Simulation summary

| Compound | Symmetry | Functional | Remark | Mean electronic dielectric constant ε∞ | Mean long-wavelength refractive index | experiment |
|---|---|---|---|---|---|---|
| Ca2AuP | R3m | PBEsol | doubtful | 13.75 | 3.708 | - |
| chalcopyrite silver aluminum diselenide | I4̄2d | PBEsol | doubtful | 7.365 | 2.714 | refractive index 2.47 (chalcopyrite) |
| C₈H₆IN | P1̄ | SOGGA11 | - | 2.774 | 1.665 | - |
| KBe4As3 | P4/mmm | PBEsol | doubtful | 9.246 | 3.041 | - |
| Cs₂HfO₃ | P2₁/c | EV93 | - | 2.838 | 1.685 | - |
| ZrTiNi2Si2 | R3m | PBEsol | doubtful | 21.26 | 4.610 | - |
| Cs2AgCoCl6 | P-3m1 | PBEsol | doubtful | 3.557 | 1.886 | - |
| BeZn₂SeTe₂ | P3m1 | PBEsol | doubtful | 8.159 | 2.856 | - |